{"formula": "short-circuited TiN(111)/Al0.67Sc0.33N(0001)/TiN(111) capacitor with a wurtzite film and Ti-terminated electrodes", "case": "8 cation planes thick, ordered alloy with zigzag chains of the rarer cation, rock-salt TiN strained to fit the film, abrupt single-domain model, with 1 N removed and 1 O added for each outermost cation at its top interface, polarized toward the top interface", "xc": "RPBE on r2SCAN+rVV10 geometries", "remark": "not checked against measurements; the electrode is strained by up to 5.6%; includes any change in the interface's reconstruction", "energy change from the stoichiometric interface (relative to N2 and O2 at 0 K, uncorrected) [eV per N replaced]": -2.45}
{"formula": "shorted MIM capacitor with a wurtzite AlN(0001) dielectric and Pt(111) electrodes", "case": "8 cation planes thick, fcc Pt strained to fit the film, abrupt single-domain model, with 1/3 N removed and 1/3 O added for each outermost cation at its top interface, polarized toward the top interface", "xc": "PBEsol with a finer k-mesh on r2SCAN+rVV10 geometries", "remark": "not checked against measurements; an electrode reconstructed; an electrode reconstructed in the reference capacitor; includes any change in the interface's reconstruction", "energy change from the stoichiometric interface (relative to N2 and O2 at 0 K, uncorrected) [eV per N replaced]": -3.14}